Calculated properties

[Mn(C$_2$H$_5$O$_7$P$_2$)(H$_2$O)$_4$]⁻ = [Mn(C$_2$H$_4$O$_7$P$_2$)(H$_2$O)$_4$]²⁻ + H⁺ (aqueous) (ligand, in any protonation state: 1-hydroxyethane-1,1-diphosphonate) was studied in r²SCAN-D4/SMD//B3LYP-D4 with 12 explicit outer waters (remark: the same calculation in ωB97M-V/SMD missed its lab check; the method's mean absolute error on like measurements is 2.6 log units), where its pKa at 25 °C equals 2.8.